Calculated properties

compound	space group	case	theory	remark	result	experiment
ordered Cs0.5Rb0.5ZnBi	P4mm, tetragonal	-	PBEsol	-	B0 17 GPa	-
ordered Mg0.75Cd0.25O	P-43m, cubic	-	r2SCAN	-	mh* (harmonic average over directions) 1.506 m_0	-
Ti2VPt	P4/mmm, tetragonal	-	HSE06	-	c13 136.7 GPa; c33 286.0 GPa; c44 83.56 GPa; VRH Poisson's ratio 0.352; polycrystalline longitudinal sound velocity 5.345 km/s; vt (polycrystal) 2.557 km/s	-
MnFe5	P2/m, monoclinic	-	HSE06	-	calculated band gap Eg 0.00 eV	-
stannite Cu2HgSiTe4	-	-	r2SCAN	-	volume per atom 28.0 Å^3/atom	-
Zr4CdGa	I422	-2% uniaxial strain along [110]	r2SCAN	-	frequency of the lowest Γ-point optical mode (negative values denote imaginary frequencies) 85.71 1/cm	-
TaWV4	Cmmm, orthorhombic	-	HSE06	-	volume per atom 14.3 Å^3/atom	-
Ga2Al5As5P2	R3m	-	PBEsol	-	volume per atom 22.1 Å^3/atom	-
CdZn2Te3	Cc, monoclinic	+1.5% biaxial strain in the (001) plane	DD-RSH-CAM	-	calculated lowest direct band-gap energy E_dir 2.071 eV	-
AgZn2AlSO3	Cm	-	PBEsol	doubtful	average ε∞ 5.651; long-wavelength refractive index n∞ averaged over polarisation directions 2.377	-
CoIrF6	R-3	at 3 GPa	HSE06	doubtful	calculated band gap Eg 1.68 eV	-
In4AlGaP2As4	Cm, monoclinic	+0.75% biaxial strain in the (001) plane	PBEsol	without LO-TO splitting	highest phonon wavenumber at q = 0 (without LO–TO splitting) 344 1/cm	-
B1 LuSe	-	-	HSE06	-	calculated band gap Eg 0.00 eV	-
Co6ZnGaPb4	P6/mmm, hexagonal	-	HSE06	doubtful: the cell isn't fully relaxed	electronic density of states near the Fermi level (within about 0.4 eV) 0.381 states/eV per atom; spin polarisation in the vicinity of the Fermi level -13.75 %; maximum local spin moment 1.994 μ_B	-
trigonal Se	P3121, trigonal	+3% uniaxial strain along [0001], other dimensions held	r²SCANh	-	calculated band gap Eg 1.31 eV	unstrained Se (hexagonal, P3121): band gap = 1.77 eV
ordered Mg0.5Hg0.5SnAs1.5P0.5	P1, triclinic	-	PBEsol	without LO-TO splitting	highest phonon wavenumber at q = 0 (without LO–TO splitting) 341 1/cm	-